Simulation summary

r2SCAN meta-GGA gives Nb12CuSn3 [Pmmm] a unscreened plasma energy of free electrons of 2.69 eV, a least unscreened plasma energy over polarisations of 2.48 eV, a lowest plasmon of 18.88 eV, a plasmonic quality −ε1/ε2 at 633 nm of 0.16, a sunlight absorbed by an opaque piece of 37 % and a daylight through a 10 nm film of 18 %.